Calculations on a C atom (in C10H23MoN3; bonded to 3 H and C; one of 6 alike) of the adsorbed product of the step O-Mo(NtBu)2(NMe2)* + O → O-Mo(NtBu)2(NMeCH2)* + OH (earlier: Mo(NtBu)2(NMe2)2 binds at O-H and loses NMe2 as HNMe2) on (101)-oriented α-cristobalite SiO2 with a single-silanol surface concentration of 4.9 × 10¹⁴ cm⁻² (coverage 0.61 × 10¹⁴ cm⁻²) with r2SCAN on r2SCAN+rVV10 geometries (remark: the product may have lower forms) yield a ground-state q_Bader(C) of 0.01 e, a net Bader charge of the core-ionized carbon atom, core-hole charge included of -1.09 e, an adsorbate Bader electron gain in the core-hole state (overstates charge transfer) of 0.07 and a max–min spread in initial-state C 1s chemical shifts among like atoms of 0.39 eV.